Task: estimate the r2SCAN+rVV10 result for the reaction CH3* + H* → CH4(g) (recombinative desorption) at two neighbouring top atoms (C-CH3 and C-H) on otherwise H-terminated (111) face of diamond (cell area 0.88 nm²) (remark: this method missed its lab check on barriers; a spin crossing wasn't calculated; a structure isn't fully relaxed).
Answer: reverse barrier (from the adsorbed products) 0.62 eV

Task: estimate the HISS result for interstitial O near the interface of SiO2 on the polar faces of 4H-SiC (0.6 Å into the amorphous SiO2 from interface 2, the C face, (000-1), of 4H-SiC against SiO2, bonded to 1 C + 2 Si at charge +2, bonded to 2 Si at charge -2) (remark: one site in one model; the same calculation in HSE06 missed its lab check).
Answer: transition level above valence band of 4H-SiC (0/-2) 3.31 eV

Task: estimate the r2SCAN ΔSCF result for an O atom (neighbours Zn at 1.90 Å (which has 4 O), Zn at 1.99 Å (5 O), In at 2.03 Å (4 O); 3.15 Å from the defect) at an O vacancy holding one H (charge +1; as H on metal; the missing O was bonded to 1 In and 2 Zn; nearest metals Zn at 1.8 Å, Zn at 1.9 Å, In at 2.4 Å, In at 3.4 Å and Zn at 3.5 Å) in a-InZnO (In:Zn = 1:1) (remark: not checked against measurements; a learned potential made the glass; without the cell's charged background, about 0.2 eV higher per unit of positive charge).
Answer: core-level O 1s binding-energy shift (relative to its element's mean in the defect-free film) -0.08 eV

Q: What does PBEsol ΔSCF on r2SCAN+rVV10 geometries give for an N atom (bonded to 2 C and Zr, and to Ga of the surface) of intact adsorbed ZrCp(NMe2)3 on pristine am-InGaZnO4 surface (adsorbed at a surface density of 0.86 × 10¹⁴ per cm²) (remark: not checked against measurements; one small patch, and a learned potential made the glass; at best metastable, as a reacted form is lower)?
A: The core-level N 1s binding-energy shift (relative to N bonded to 2 C and Zr in gaseous ZrCp(NMe2)3, a mean over 3 such atoms) is 1.15 eV.

Q: What does rev-vdW-DF2 give for adsorbed cyclo-CH(O)CHCHCHCHCH on the (100) surface of rhodium?
A: The net Bader charge on the adsorbate is -0.65 e, the work function change on adsorption (one adsorbate per 1.16 nm²) is -0.77 eV and the highest harmonic wavenumber of the adsorbate is 3089 cm-1.

Q: What does optB88-vdW//rev-vdW-DF2 give for the reaction Si3H8* → SiH3SiHSiH3* + H* on Si-terminated tetragonal MoSi2(112) precovered with 5.6 I per nm² (1.24 nm² cell) (remark: the same calculation in rev-vdW-DF2 missed its lab check on clean surfaces' barriers; the surface itself rearranges; the barrier may be far too high, as the path may not begin at the reactant's lowest pose; the layer rearranges into a higher form than its reference, and a lower one may exist; the search may have missed a lower arrangement of the layer)?
A: The activation barrier from the adsorbed reactant is 1.36 eV.

Q: What does PBE0-D3(BJ)//ωB97X-D3(BJ) give for the gas-phase dissociative ionization e⁻ + LaH(OiPr)2 → La(OiPr)2 + H⁺ + 2 e⁻ (remark: not checked against measurements)?
A: The thermochemical threshold energy at 0 K is 16.27 eV.

Q: What does DD-r2SCAN give for a F-for-O substitution next to a C-for-O substitution (F_O–C_O) in alpha-quartz silicon(IV) oxide (total spin moment of 1 μB in the 0 charge state and 0 μB in the -1 charge state) (remark: such values missed their lab check)?
A: The vertical emission energy if radiative (electron capture at charge 0) is 2.99 eV, the vertical photoionization energy (electron release from charge -1) is 5.48 eV, the vertical emission energy if radiative (hole capture at charge -1) is 5.10 eV and the vertical photoionization energy (hole release from charge 0) is 7.59 eV.